NH2/NH-terminated amorphous Si3N4 (4.3 NH2/nm², 4.3 NH/nm²), reaction [C9H21NO3Si]H* + Ru(EtCp)2 → [C9H21NO3Si]Ru(EtCp)* + EtCpH (Ru(EtCp)2 = bis(ethylcyclopentadienyl)ruthenium) at a full inhibitor layer of (3-aminopropyl)triethoxysilane (bound by APTES → SiC9H22NO3* + H*; 1.7 per nm²), 1.16 nm² surface unit cell by optB88-vdW//r2SCAN+rVV10 (remark: not checked against measurements; a spectator ligand has slipped on or left its metal; an unconfirmed saddle; its edge-sharing tetrahedra may be unusually reactive; one patch of a glass that a learned potential made; the reference layer relaxed to a lower form; the slab has a lower form) -> apparent barrier (transition state vs. separated reactants) 2.34 eV, activation barrier relative to the adsorbed state 3.52 eV
bare Ru(0001), reaction HfCp2Me2 → C12H15Hf* + H* (by C-H scission; HfCp2Me2 = bis(cyclopentadienyl)dimethylhafnium) at a full inhibitor layer of acetic acid (bound by AcOH → C2H3O2* + ½ H2; 7.6 per nm²), 1.57 nm² cell by optB88-vdW//r2SCAN+rVV10 (remark: not checked against measurements; a surface atom is drawn up, over an unknown barrier; from a constrained structure, not a true saddle; the inhibitors move aside, over an unknown barrier) -> apparent barrier (transition state vs. separated reactants) 5.22 eV, activation barrier relative to the adsorbed state 5.84 eV, shift of the transition-state energy by the inhibitor, inhibited less uninhibited surface, each at its best site 6.19 eV
bare (100) face of TiN, reaction Ru(tmm)(CO)3 → Ru(tmm)(CO)2* + CO* (Ru(tmm)(CO)3 = tricarbonyl(trimethylenemethane)ruthenium) at a full inhibitor layer of methanesulfonic acid (bound by MeSO3H → CH3SO3* + ½ H2; 5.6 per nm²), 1.78 nm² surface unit cell by optB88-vdW//r2SCAN+rVV10 (remark: not checked against measurements; a surface atom is drawn up, over an unknown barrier; from a constrained structure, not a true saddle; its electronic state is in doubt) -> apparent barrier (transition state vs. separated reactants) 5.48 eV, activation barrier relative to the adsorbed state 5.99 eV, shift of the transition-state energy by the inhibitor, inhibited less uninhibited surface, each at its best site 6.05 eV
bare Cu(111), reaction Ru(tmm)(CO)3 → Ru(tmm)(CO)2* + CO* (Ru(tmm)(CO)3 = tricarbonyl(trimethylenemethane)ruthenium) at a full inhibitor layer of (dimethylamino)dimethyl(octyl)silane (bound by SiMe2(nOct)(NMe2) → SiC12H28N* + ½ H2; 1.3 per nm²), 1.48 nm² cell by r2SCAN+rVV10 (remark: not checked against measurements; the inhibitors move aside, over an unknown barrier; the top may be a constrained point on the way into the layer) -> apparent barrier (transition state vs. separated reactants) 0.33 eV, shift of the transition-state energy by the inhibitor, inhibited less uninhibited surface, each at its best site 0.95 eV